First-principles data

## InGaZnO4 quenched into the amorphous state at 3 K ps⁻¹, Zn atom (bonded to 5 O; 3.27 Å from the defect) at an O vacancy (charge 0; the missing O was bonded to 1 In, 1 Ga and 1 Zn; nearest metals In at 1.7 Å, Zn at 2.0 Å, Ga at 2.1 Å, Zn at 2.8 Å and Ga at 3.1 Å)
r²SCAN results
remark: such values missed their lab check; a learned potential made the glass; it may ionize in a larger cell; the sign means little, as η is near 1
electric quadrupole interaction constant C_Q(⁶⁷Zn): 23.7 MHz
ηQ: 0.97